Simulation summary

With HISS, we obtain for the B_C defect in β-carborundum (spin-polarized, total moment 2 μB at charge state +1 and 1 μB at charge state 0) (remark: such values missed their lab check) a vertical emission energy for radiative electron capture at charge state +1 of 1.92 eV and a Franck-Condon photoionization energy for hole release from charge +1 of 0.83 eV.

With DD-r²SCAN, we obtain for W on Hf's site next to a vacancy of O in monoclinic HfO2 (space group P21/c) (on the O site with 3 Hf neighbours at a mean 2.08 Å, net spin 3 μB at charge -1 and 2 μB at charge -2) (remark: the spin is unsure; such values missed their lab check) a vertical emission energy for radiative electron capture at charge state -1 of 0.10 eV and a vertical photoionization energy for electron emission from charge state -2 of 2.16 eV.

Calculations on the (O_i + N_Si) complex in Si (elemental silicon) (spin-polarized, total moment 0 μB at charge state +1 and 1 μB at charge state 0) with r2SCAN (remark: such energies were too low in their lab check) yield a vertical emission energy for radiative electron capture at charge state +1 of 0.25 eV and a Franck-Condon photoionization energy for hole release from charge +1 of 0.53 eV.

With HSE06, we obtain for the V_Hf defect in HfZrO4 (hafnium zirconate) (space group Pc, no. 7) (spin-polarized, total moment 1 μB at charge state -1 and 0 μB at charge state -2) (remark: the host also self-traps holes; such energies were too low in their lab check) an Eem for hole capture at q = -2 (vertical, if radiative) of 0.41 eV and a Franck-Condon photoionization energy for hole release from charge -1 of 3.49 eV.

With r2SCAN, we obtain for the Na_Al defect in α-aluminum(III) oxide (spin-polarized, total moment 3 μB at charge state +1 and 2 μB at charge state 0) (remark: the spin is unsure; such energies were too low in their lab check) a vertical emission energy for radiative electron capture at charge state +1 of 6.34 eV and a Franck-Condon photoionization energy for hole release from charge +1 of 0.82 eV.

With r2SCAN, we obtain for interstitial B in C (space group Fd-3m) (net spin 1 μB at charge 0 and 0 μB at charge -1) (remark: the same atoms are lower as another defect; may be a broken-symmetry spin state; it has rearranged away from the named sites; such energies were too low in their lab check) a vertical emission energy for radiative electron capture at charge state 0 of 1.46 eV, a vertical photoionization energy for electron emission from charge state -1 of 2.21 eV, an Eem for hole capture at q = -1 (vertical, if radiative) of 2.15 eV and a Franck-Condon photoionization energy for hole release from charge 0 of 2.90 eV.

Calculations on the Se_O defect in cubic diindium trioxide (total magnetization (μB): 1 for q = +3, 0 for q = +2, metastable minimum for q = +2) with HSE06 (remark: it has rearranged away from the named sites; one charge is never the lowest (negative U); the host also self-traps holes; such energies were too low in their lab check) yield an Eem for hole capture at q = +2 (vertical, if radiative) of 0.05 eV and a Franck-Condon photoionization energy for hole release from charge +3 of 2.41 eV.

Calculations on Hf on Si's site next to interstitial O in β-Si3N4 (space group P63/m) (net spin 1 μB at charge -1 and 0 μB at charge -2, in a metastable form at charge -1) with HISS (remark: one charge is never the lowest (negative U); such values missed their lab check) yield a vertical emission energy for radiative electron capture at charge state -1 of 3.15 eV, a vertical photoionization energy for electron emission from charge state -2 of 5.19 eV, an Eem for hole capture at q = -2 (vertical, if radiative) of 1.44 eV and a Franck-Condon photoionization energy for hole release from charge -1 of 3.48 eV.

With r2SCAN, we obtain for the Pd_Zr defect in baddeleyite (zirconium(IV) oxide) (spin-polarized, total moment 0 μB at charge state 0 and 1 μB at charge state -1) (remark: the host also self-traps holes; such energies were too low in their lab check) an Eem for hole capture at q = -1 (vertical, if radiative) of 0.75 eV and a Franck-Condon photoionization energy for hole release from charge 0 of 2.85 eV.

Calculations on the Mg_Ti defect in anatase titanium(IV) oxide (spin-polarized, total moment 1 μB at charge state +1 and 0 μB at charge state 0) with HISS (remark: the same atoms are lower as another defect; such values missed their lab check) yield a vertical emission energy for radiative electron capture at charge state +1 of 1.29 eV.

Calculations on P on Si's site next to a vacancy of Si in alpha-quartz SiO2 (space group P3221) (net spin 1 μB at charge 0 and 0 μB at charge -1, in a metastable form at charge 0) with DD-r²SCAN (remark: such values missed their lab check) yield a vertical emission energy for radiative electron capture at charge state 0 of 4.90 eV, a vertical photoionization energy for electron emission from charge state -1 of 8.57 eV, an Eem for hole capture at q = -1 (vertical, if radiative) of 2.01 eV and a Franck-Condon photoionization energy for hole release from charge 0 of 5.68 eV.

Calculations on the (V_O + C_O) complex in β-gallium sesquioxide (4-fold Ga-coordinated O site (mean distance 2.01 Å) and 3-fold Ga-coordinated O site (mean distance 1.87 Å), total magnetic moment 1 μB for q = +3 and 0 μB for q = +2) with HISS (remark: one charge is never the lowest (negative U); the pair isn't bound at some charges; the host also self-traps holes; such values missed their lab check) yield an Eem for hole capture at q = +2 (vertical, if radiative) of 0.47 eV and a Franck-Condon photoionization energy for hole release from charge +3 of 3.19 eV.